Computed values

wurtzite AlN (P63mc), O on N's site next to O on N's site, charge -1, spin 1/2, about C1 symmetry, nucleus: Al with 3 N at 1.94 to 1.98 Å and 1 Al at 2.54 Å, 3.0 Å from the atom with the most spin
functional: DD-PBE0 on HSE06 geometries
remark: this charge is never the stable one; the isotropic part lacks core polarization
a_iso(²⁷Al): -69.8 MHz
b(²⁷Al) = (A∥ − A_iso)/2: 12.4 MHz